First-principles data

TlO4Br (Pnma) was studied in DD-r2SCANH, where its computed largest Eg near the Fermi energy equals 5.978 eV and its computed gap between the highest occupied and lowest unoccupied levels equals 5.978 eV.
Mg2Sn3ZnO6 (Pm) was studied in DD-r2SCANH, where its computed largest Eg near the Fermi energy equals 2.268 eV and its computed gap between the highest occupied and lowest unoccupied levels equals 2.268 eV.
A neutral missing F atom (2-fold site) in FrTl2F7 (Cmmm) (30-site supercell) was studied in r²SCAN, where its computed largest Eg near the Fermi energy equals 2.641 eV and its computed gap between the highest occupied and lowest unoccupied levels equals 0.000 eV.
Within r2SCAN0, HgZn3STe3 (P3m1) is found to have a computed largest Eg near the Fermi energy of 1.373 eV and a computed gap between the highest occupied and lowest unoccupied levels of 1.373 eV.
Within DFT-LDA, Al-site Si in Ga3AlP2As2 (Amm2) (substitution level 1/4) is found to have a computed largest Eg near the Fermi energy of 0.999 eV and a computed gap between the highest occupied and lowest unoccupied levels of 0.000 eV.
CsVN2 (Fd-3m) was studied in HSE, where its computed largest Eg near the Fermi energy equals 1.286 eV and its computed gap between the highest occupied and lowest unoccupied levels equals 1.286 eV.
Sc substituting for Ba (12-fold site) in Ba3SrNb2O9 (P-3m1) (1 in 9) was studied in HSE, where its computed largest Eg near the Fermi energy equals 4.001 eV and its computed gap between the highest occupied and lowest unoccupied levels equals 0.000 eV.
Within vdW-DF, ZrMo2O8 (zirconium(IV) molybdate) (P-3m1) (remark: doubtful: it relaxed to a cell whose proportions differ from the given one's by over 8%) is found to have a computed largest Eg near the Fermi energy of 2.933 eV and a computed gap between the highest occupied and lowest unoccupied levels of 2.933 eV.
A neutral Cu vacancy in Rb2CuF5 (P4/mmm) (32-atom cell) was studied in HSE (remark: doubtful: the result may have an error that comes from the set-up or the analysis), where its computed largest Eg near the Fermi energy equals 1.276 eV.
Within DD-RSH-CAM, a neutral missing Zn atom (3-fold site) in LaZn3N3 (P63/mmc) (42-site supercell) (remark: doubtful) is found to have a computed largest Eg near the Fermi energy of 0.642 eV.
Within r²SCAN, a neutral H vacancy (6-fold site) in La2PoH4 (R-3m) (49-atom cell) is found to have a computed largest Eg near the Fermi energy of 0.986 eV and a computed gap between the highest occupied and lowest unoccupied levels of 0.585 eV.
Si-site Al (site 4 of 4) in HfSi2C3 (P3m1) (Al doping level: 25%) was studied in HSE12s (remark: doubtful), where its computed largest Eg near the Fermi energy equals 0.733 eV, its total magnetization of the cell equals 0.120 Bohr magnetons and its highest spin magnetic moment among all atomic sites equals 0.064 Bohr magnetons.
In the lab, undoped Ga2S3 (α) shows an optical gap of 3.42 eV (77 K). Within DD-RSH-CAM, Ga-site Cu (site 1 of 2) in hexagonal digallium trisulfide (P61) (substitution level 1/12) is found to have a computed largest Eg near the Fermi energy of 2.972 eV and a computed gap between the highest occupied and lowest unoccupied levels of 2.972 eV.
Within DFT-LDA, Cd7Se3Te4 (P1) is found to have a computed largest Eg near the Fermi energy of 0.372 eV and a computed gap between the highest occupied and lowest unoccupied levels of 0.372 eV.
As-site N (next to 4 In) in In3Ga2As2Sb3 (C2) (substitution level 1/6) was studied in r2SCAN50 (remark: doubtful), where its computed largest Eg near the Fermi energy equals 1.950 eV and its computed gap between the highest occupied and lowest unoccupied levels equals 1.950 eV.
Within HSE, Sr3InRhO6 (R-3c) is found to have a computed largest Eg near the Fermi energy of 3.313 eV and a computed gap between the highest occupied and lowest unoccupied levels of 3.313 eV.